Formula, Space group, experimental value, Theory, Remark, Result
Sr2ScBiO6, "R-3, #148", -, DFT-PBEsol, -, density 6.329 g/cm³; mean distance to the nearest neighbour 2.169 Å; lattice constant a 5.829 Å; lattice constant c 14.05 Å; mean distance from Sr to its 12 nearest neighbours 2.913 Å
Hf2TiMo9, "Immm, #71", -, DFT-r2SCAN, -, density 10.72 g/cm³; mean distance to the nearest neighbour 2.709 Å; lattice constant a 4.500 Å; lattice constant b 9.082 Å; lattice constant c 9.617 Å; mean distance from Ti to its 14 nearest neighbours 2.939 Å
CoCu3Au4In4, "P2/m, #10", -, DFT-r2SCAN, -, density 10.98 g/cm³; mean distance to the nearest neighbour 2.616 Å; lattice constant a 5.573 Å; lattice constant b 6.728 Å; lattice constant c 6.041 Å; β of the conventional cell 91.47 °
Ti4MoWCr6, "I4/mmm, #139", -, DFT-r2SCAN, "doubtful: a missing or small moment may come from starting with too little spin, or none", density 7.931 g/cm³; mean distance to the nearest neighbour 2.593 Å; lattice constant a 4.254 Å; lattice constant c 18.12 Å; mean distance from W to its 8 nearest neighbours 2.582 Å; mean distance from Mo to its 8 nearest neighbours 2.582 Å
YAl2In3Te6, "C2/m, #12", -, DFT-r2SCAN, -, density 5.624 g/cm³; mean distance to the nearest neighbour 2.986 Å; lattice constant a 7.398 Å; lattice constant b 12.73 Å; lattice constant c 8.232 Å; β of the conventional cell 107.3 °
Cu2MgZnP4O14, C2, -, DFT-HSE06, -, density 3.922 g/cm³; mean distance to the nearest neighbour 1.601 Å; lattice constant a 9.559 Å; lattice constant b 8.209 Å; lattice constant c 6.700 Å; β of the conventional cell 114.6 °
YScHg4, "P-1, #2", -, DFT-PBEsol, -, density 11.69 g/cm³; mean distance to the nearest neighbour 3.031 Å; mean distance from Hg to its 10 nearest neighbours 3.132 Å
Cr3Ni3C2N2, "Cm, #8", -, DFT-PBEsol, -, density 7.515 g/cm³; mean distance to the nearest neighbour 1.948 Å; lattice constant a 9.306 Å; lattice constant b 2.699 Å; lattice constant c 6.759 Å; β of the conventional cell 90.21 °
HgMg2Zn2SeTe4, "Cm, #8", -, DFT-PBEsol, -, density 5.352 g/cm³; mean distance to the nearest neighbour 2.641 Å; lattice constant a 35.86 Å; lattice constant b 4.391 Å; lattice constant c 7.655 Å; β of the conventional cell 93.68 °
Ca2CoNiO2, "I-42m, #121", -, DFT-PBEsol, -, density 4.516 g/cm³; mean distance to the nearest neighbour 1.998 Å; lattice constant a 5.036 Å; lattice constant c 13.32 Å; mean distance from Ni to its 2 nearest neighbours 1.785 Å; mean distance from Co to its 2 nearest neighbours 1.776 Å
Pt2CoPdNi4Si4, I4mm, -, DFT-r2SCAN, -, density 10.22 g/cm³; mean distance to the nearest neighbour 2.296 Å; lattice constant a 4.944 Å; lattice constant c 12.00 Å; mean distance from Pd to its 13 nearest neighbours 2.743 Å; mean distance from Co to its 13 nearest neighbours 2.732 Å
Nb2TaMo5W, "Cm, #8", -, DFT-r2SCAN, -, density 11.63 g/cm³; mean distance to the nearest neighbour 2.745 Å; lattice constant b 4.505 Å; lattice constant c 5.312 Å; β of the conventional cell 111.0 °; mean distance from W to its 8 nearest neighbours 2.767 Å
Hf3Nb3SnSi, "R-3, #148", -, DFT-r2SCAN, -, density 10.49 g/cm³; mean distance to the nearest neighbour 2.664 Å; lattice constant a 7.570 Å; lattice constant c 18.39 Å; mean distance from Si to its 12 nearest neighbours 2.977 Å; mean distance from Sn to its 12 nearest neighbours 2.995 Å
Al2Ga3Sb3Se3, "Pmm2, #25", -, DFT-r2SCAN, -, density 4.615 g/cm³; mean distance to the nearest neighbour 2.469 Å; lattice constant a 4.182 Å; lattice constant b 12.42 Å; lattice constant c 5.997 Å; mean distance from Al to its 4 nearest neighbours 2.586 Å
Ta3WAs4, Cc, -, DFT-r2SCAN, -, density 12.20 g/cm³; mean distance to the nearest neighbour 2.559 Å; lattice constant a 7.030 Å; lattice constant b 12.40 Å; lattice constant c 7.309 Å; β of the conventional cell 118.7 °
SnPbCd2Br4I4, "P-1, #2", -, r²SCAN+rVV10, -, density 5.384 g/cm³; mean distance to the nearest neighbour 2.915 Å; lattice constant a 7.860 Å; lattice constant b 7.974 Å; lattice constant c 8.533 Å; mean distance from Pb to its 6 nearest neighbours 3.093 Å
Y5Ge4, "C2/m, #12", -, DFT-r2SCAN, -, density 5.694 g/cm³; mean distance to the nearest neighbour 2.832 Å; lattice constant a 10.85 Å; lattice constant b 4.310 Å; lattice constant c 9.882 Å; β of the conventional cell 111.9 °
Ag3Sn, P63/mmc, "Ag3Sn (Cu3Ti type (oP8), Pmmn): density 9.93 g/cm³", DFT-r2SCAN, -, density 9.726 g/cm³; mean distance from Sn to its 12 nearest neighbours 3.000 Å
HfTi3Co2Au2, "Cm, #8", -, DFT-r2SCAN, -, density 10.94 g/cm³; mean distance to the nearest neighbour 2.486 Å; lattice constant a 10.82 Å; lattice constant b 8.465 Å; lattice constant c 6.213 Å; β of the conventional cell 117.2 °
Ni5Cu3Au, Imm2, -, DFT-PBEsol, -, density 10.99 g/cm³; mean distance to the nearest neighbour 2.445 Å; lattice constant a 3.568 Å; lattice constant b 7.592 Å; lattice constant c 7.594 Å; mean distance from Cu to its 12 nearest neighbours 2.535 Å
W2CoRuCu3Ni, C2/m, -, DFT-r2SCAN, -, density 12.71 g/cm³; mean distance to the nearest neighbour 2.554 Å; lattice constant a 7.374 Å; lattice constant b 7.068 Å; lattice constant c 5.358 Å; β of the conventional cell 133.4 °
BiSb3As4Se4, Cm, -, r²SCAN+D3(BJ), -, density 6.139 g/cm³; mean distance to the nearest neighbour 2.590 Å; lattice constant a 20.74 Å; lattice constant b 5.595 Å; lattice constant c 5.761 Å; β of the conventional cell 105.7 °
Sn4Zn4Te7Se, "Cm, #8", -, rev-vdW-DF2, -, density 5.747 g/cm³; mean distance to the nearest neighbour 2.812 Å; lattice constant a 8.923 Å; lattice constant b 8.779 Å; lattice constant c 12.61 Å; β of the conventional cell 90.06 °
Ba4Sr4SiGe3, "P-43m, #215", -, DFT-HSE06, -, density 3.896 g/cm³; mean distance to the nearest neighbour 3.404 Å; lattice constant a 7.875 Å; mean distance from Si to its 8 nearest neighbours 3.403 Å; mean distance from Ge to its 8 nearest neighbours 3.412 Å
W6Nb5MoPt4, "I-42m, #121", -, DFT-PBEsol, -, density 15.94 g/cm³; mean distance to the nearest neighbour 2.793 Å; lattice constant a 5.710 Å; lattice constant c 15.62 Å; mean distance from Mo to its 12 nearest neighbours 2.824 Å; mean distance from Nb to its 12 nearest neighbours 2.828 Å
In8N4P2SbAs, P1, -, DFT-r2SCAN, -, density 5.922 g/cm³; mean distance to the nearest neighbour 2.297 Å; lattice constant a 6.950 Å; lattice constant b 7.736 Å; lattice constant c 7.806 Å; mean distance from As to its 4 nearest neighbours 2.591 Å
HfFe2Ni3, "Imm2, #44", -, DFT-r2SCAN, -, density 10.18 g/cm³; mean distance to the nearest neighbour 2.460 Å; lattice constant a 4.679 Å; lattice constant b 4.852 Å; lattice constant c 6.699 Å; mean distance from Fe to its 6 nearest neighbours 2.364 Å
La2TeS2, "Fddd, #70", -, DFT-HSE06, -, density 4.491 g/cm³; mean distance to the nearest neighbour 2.956 Å; lattice constant a 8.495 Å; lattice constant b 12.87 Å; lattice constant c 25.40 Å; mean distance from Te to its 4 nearest neighbours 3.229 Å
Pd5Ag2Au, Cmmm, -, DFT-r2SCAN, -, density 12.45 g/cm³; mean distance to the nearest neighbour 2.800 Å; lattice constant a 7.957 Å; lattice constant b 7.982 Å; lattice constant c 3.969 Å; mean distance from Ag to its 12 nearest neighbours 2.814 Å
Se5S3, "P1, #1", -, rev-vdW-DF2, -, density 3.827 g/cm³; mean distance to the nearest neighbour 2.200 Å; lattice constant a 5.517 Å; lattice constant b 6.346 Å; lattice constant c 6.391 Å; mean distance from Se to its 2 nearest neighbours 2.324 Å
ZnCd3O8, R-3, -, DFT-PBEsol, -, density 6.267 g/cm³; mean distance to the nearest neighbour 1.739 Å; lattice constant a 7.398 Å; lattice constant c 8.899 Å; mean distance from Zn to its 6 nearest neighbours 2.143 Å; mean distance from Cd to its 6 nearest neighbours 2.295 Å
Tl3Al2GaSe4Te2, "Cm, #8", -, r²SCAN+D3(BJ), -, density 6.051 g/cm³; mean distance to the nearest neighbour 2.545 Å; lattice constant a 17.07 Å; lattice constant b 4.036 Å; lattice constant c 12.55 Å; β of the conventional cell 123.9 °